Computed values

compound & case & method & remark & result \\
\hline
few-layer WSe2 (5 layers, AbA BcB AbA CaC AbA stacking order) & anion positions in capital letters, lowest atomic plane first & rev-vdW-DF2 & not checked against measurements & van der Waals gap between the facing atomic planes of layers 1 and 2 from the bottom 3.184 Å; van der Waals gap between the facing atomic planes of layers 2 and 3 from the bottom 3.184 Å; van der Waals gap between the facing atomic planes of layers 3 and 4 from the bottom 3.186 Å; van der Waals gap between the facing atomic planes of layers 4 and 5 from the bottom 3.186 Å \\
7L WS2 (AbA BcB CaC AbA BcB CaC AbA) & anion positions in capital letters, lowest atomic plane first & optB86b-vdW & not checked against measurements & van der Waals gap between the facing atomic planes of layers 1 and 2 from the bottom 3.068 Å; van der Waals gap between the facing atomic planes of layers 2 and 3 from the bottom 3.066 Å; van der Waals gap between the facing atomic planes of layers 3 and 4 from the bottom 3.065 Å; van der Waals gap between the facing atomic planes of layers 4 and 5 from the bottom 3.065 Å; van der Waals gap between the facing atomic planes of layers 5 and 6 from the bottom 3.066 Å; van der Waals gap between the facing atomic planes of layers 6 and 7 from the bottom 3.068 Å \\